First-principles data

With r²SCAN+rVV10, we obtain for the (31-3) monoclinic ordered Hg0.5Cd0.5Te surface (Cm, No. 8) (terminated by HgCdTe2 over HgCdTe2, from the bulk band edges) an electron affinity of 4.9 eV. With r²SCAN, we obtain for the (101) beta-BaCu2S2 surface (terminated by a half-occupied layer of Ba over Cu, from the bulk band edges) an electron affinity of 1.7 eV. With r²SCAN, we obtain for the (101) surface of SrCaMo2O8 (I-4m2) (ending in Ca over 2 O, from the bulk band edges) an electron affinity of 2.5 eV. Calculations on the (211) surface of cubic Zr3SnO8 (zirconium tin oxide) (P-43m, No. 215) (terminated by O (out of ZrSnO2) over O, a half-occupied layer of O and 2 Zr, from the bulk band edges) with HSE yield an electron affinity of 2.9 eV. With HSE, we obtain for the (110) orthorhombic C6H2Cl4InN2S4 surface (Cmcm, No. 63) (terminated by Cl (out of N2H2Cl) over 2 Cl (out of S2Cl2), In, 2 S (out of S2Cl2), N2H2 (out of N2H2Cl) and C4Cl, from the bulk band edges) an electron affinity of 6.1 eV. Calculations on the (101) tetragonal MgBeSi2P4 surface (I-4, No. 82) (terminated by Mg over P and Si, from the bulk band edges) with r²SCAN yield an electron affinity of 3.3 eV. With r²SCAN+U, we obtain for the (110) surface of orthorhombic ZnVO3 (zinc vanadium oxide) (Cmcm, No. 63) (terminated by Zn over 3 O, from the bulk band edges) an electron affinity of 3.0 eV. Calculations on the (001) cotunnite-type PbBr2 surface (Pnma, No. 62) (terminated by Br over Pb, from the bulk band edges) with HSE yield an electron affinity of 3.0 eV. With HSE, we obtain for the (013) surface of Y2WO6 (P2/c) (ending in half a plane of O over O, from the bulk band edges) an electron affinity of 3.0 eV. With HSE, we obtain for the (10-14) rhombohedral SrGa2Sb2O7 surface (R32, No. 155) (terminated by O over Ga, O and SbO, from the bulk band edges) an electron affinity of 2.3 eV. With r²SCAN, we obtain for the (100) surface of orthorhombic Ba4Sn3O10 (barium tin oxide) (Cmce, No. 64) (terminated by a half-occupied layer of O over 2 O and Ba4Sn3O4, from the bulk band edges) an electron affinity of 2.6 eV. Calculations on the (100) surface of monoclinic K4Fe2O5 (potassium iron oxide) (P2_1/c, No. 14) (terminated by K over O, from the bulk band edges) with r²SCAN+U yield an electron affinity of 0.2 eV.